Computed values

r2SCAN+rVV10 gives the reaction S-S + HBr → S-Br + H-S of one molecule with one S-S bond in GeS₂ in non-crystalline form (at one 2.06 Å bond picked for a low transition state, with the attacked S bonded to 1 S and 1 Ge, and the leaving S to 2 S at an angle of 107° to the bond, with the molecule beside it, before it reacts) (remark: a learned potential made the glass) a Bader charge of the attacked S of -0.35 e, a Bader charge of the leaving S of 0.02 e, a Bader charge of the molecule's Br of -0.24 e and a Bader charge of the transferred H of 0.17 e.